Calculated properties

## VWB2 (Imm2)
RPA@r2SCAN results
E_f: 0.10 eV atom⁻¹

## YZnAsO (P4/nmm)
DFT (r2SCAN) results
E_f: -2.07 eV atom⁻¹